HSE06 run on tetragonal ordered MgSe0.5Te0.5 in P4/mmm, (110) surface plane, 8.6 Å thick film finished: mean distance to the nearest neighbour = 2.754 Å, distance between the film's outermost nuclei = 6.294 Å, shortest distance between two atoms = 2.586 Å
PBEsol+DMFT run on Fe2Ir3Zn in P4/mmm finished: largest lasting moment of a d shell in the paramagnet = 1.250 μB, largest instantaneous moment of a d shell = 2.143 μB, mass enhancement of the quasiparticles = 2.159
r2SCAN+SOC run on orthorhombic Ru3PtAl4 in Pmmm, Si at the Al position (Si_{Al}) (next to 6 Al and 8 Ru), substitution level 1/16 (remark: doubtful: it includes the strain energy of another functional's geometry) finished: substitution energy = -0.2 eV
r2SCAN run on hexagonal SrZn2 in P6_3/mmc finished: density of states within about 0.4 eV of the Fermi level = 0.487 states/eV per atom
r2SCAN run on monoclinic Al5GaP4As2 in Cm (remark: doubtful) finished: mean electron mass = 0.33 electron masses
r2SCAN50 run on trigonal Ba2SH2 in P-3m1, As at the S position (As_{S}), substitution level 1/6 finished: net spin moment of the cell = 1 μB, largest spin moment on one atom = 0.363 μB
HSE06 run on Zr5Zn2Sn in Fmmm, neutral Zr-on-Zn antisite, 32-atom cell finished: density of states within about 0.4 eV of the Fermi level = 0.863 states/eV per atom
r2SCAN run on hexagonal Ni3In2 in P6_3/mmc finished: energy of formation = -0.2 eV per atom
HSE06 run on monoclinic ordered Cd0.75Zn0.25S0.25Se0.75 in Pm finished: calculated widest gap near the Fermi level = 1.606 eV, calculated gap between filled and empty levels = 1.606 eV
PBEsol run on orthorhombic ScNiGe in Pnma, (010) surface plane, 4.0 Å thick film (remark: doubtful) finished: work function = 4.1 eV
r2SCAN run on orthorhombic BaCu2Se2, (001) surface plane, 10.6 Å thick film finished: ionization potential = 2.9 eV
r2SCAN run on tetragonal VMo4GeSi2 in I4/mcm, (101) surface plane, 6.5 Å thick film finished: density of states within about 0.2 eV of the Fermi level = 0.704 states/eV per atom
LDA run on rhombohedral CaMg2LaAg4 in R-3m, neutral Mg on the La site (Mg_{La}), 32 atoms/cell finished: density of states within about 0.4 eV of the Fermi level = 0.525 states/eV per atom
LDA run on rhombohedral MgSc4PdCu2 in R-3m, (11-20) surface plane, 9.3 Å thick film finished: density of states within about 0.2 eV of the Fermi level = 0.951 states/eV per atom
r2SCAN+D3(BJ)-ATM run on In4GeSb2Se in Fmm2 finished: volume = 32 Å³ per atom
PBEsol run on tetragonal Hf3MnIr2 in P4/mmm, neutral B in an interstitial position (B_{i}), 24-atom supercell, referenced to the pure elements finished: defect formation energy = 0.3 eV